DFT results

Task: estimate the rev-vdW-DF2 result for the reaction Ir(MeCp)(chd)* → Ir(MeCp)* + chd* on Ir(211) precovered with 7.7 NH per nm² (1.82 nm² cell, chd: 1,3-cyclohexadiene) (remark: this method missed its lab check on clean surfaces' barriers; an adsorbate's ring lies on the surface, and has nearly left its metal; the barrier may be far too high, as the path may not begin at the reactant's lowest pose; a lower path may have been missed; DFT didn't follow the whole path).
Answer: transition-state energy relative to the adsorbed reactant 2.00 eV